DFT results

Q: What does RPBE give for CoIr(001) (C2/m) (8.6 Å slab)?
A: The E_vac − EF is 4.43 eV.

Task: estimate the DFT-PBEsol result for ordered PbSe0.5Te0.5(11-20) (R-3m) (6.6 Å slab).
Answer: E_vac − EF 4.46 eV

Task: estimate the DFT-PBE result for η-Sn4Au(110) (Ccce) (11.6 Å slab).
Answer: E_vac − EF 4.11 eV

When WN (phase not stated) is measured, the work function is 5 eV (capacitor top electrode material).
Task: estimate the DFT-PBEsol result for WC-type WN(11-20) (7.1 Å slab).
Answer: E_vac − EF 4.55 eV